## Ru(0001)-p(2×2)-O (θ = 1/4, hcp sites), Ru atom (in C5H5Ru; bonded to 5 C, and to O and Ru of the surface) of the adsorbed product of the step RuCp2 → Ru(C5H5)* + C5H5*, adsorbed at a surface density of 0.99 × 10¹⁴ per cm²
RPBE ΔSCF on r2SCAN+rVV10 geometries results
remark: its lab check passed, but had no case like this; the product may have lower forms; less sure for a transition metal in a compound
Ru 3d5/2 core-level binding energy (CLBE, Fermi-level reference, aligned to one measured peak): 279.69 eV
Ru 3d5/2 chemical shift referenced to the substrate's own Ru 3d5/2 line: -0.30 eV

## bare RuAl(110), surface Ru atom (bonded to 6 Al and 4 Ru, and to C of the adsorbate; 0.1 Å above the adsorbate-free surface's top heavy atom; one of 2 alike) beside intact adsorbed thiophene, coverage 1.00 per nm²
r2SCAN ΔSCF on r2SCAN+rVV10 geometries results
remark: its lab check passed, but had no case like this; its calibration, in a metal, may not carry over; at best metastable, as a reacted form is lower
Ru 3d5/2 core-level binding energy (CLBE, Fermi-level reference, aligned to one measured peak): 278.83 eV